Calculated properties

Task: estimate the r2SCAN+rVV10 result for MoH3F3 [R3m] (at 12 GPa).
Answer: electron band mass 2.69 m_e

Task: estimate the HSE06 hybrid DFT result for Ag2ZnS2 [P21/c].
Answer: calculated bandgap 1.45 eV

Q: What does HSE06 hybrid DFT give for La2Co2Ge [R-3m]?
A: The density of states within about 0.2 eV of the Fermi energy is 0.703 states/eV per atom.

Task: estimate the r2SCAN meta-GGA result for ordered Sn0.5Ge0.5O2 [Cmmm].
Answer: electron band mass 0.22 m_e

Task: estimate the GGA-PBEsol result for MnAu2Ga [Fm-3m] (on the lattice of MnRh2Ga).
Answer: magnetization M 0.88 μ_B/atom

Task: estimate the r2SCAN meta-GGA result for Na2ThSb2 [P-3m1].
Answer: heat of formation -0.82 eV per atom

Task: estimate the BEEF-vdW result for Pd7Pb [Fm-3m] (at 8 GPa).
Answer: density of states within about 0.2 eV of the Fermi energy 1.264 states/eV per atom

Task: estimate the HSE06 hybrid DFT result for In2C3N6 [C2/m].
Answer: density 4.522 g/cc, nearest-neighbor distance averaged over all atoms 1.385 Å, cell length a 13.49 Å, lattice parameter b 3.659 Å, c 5.205 Å and conventional unit cell angle β 88.98 deg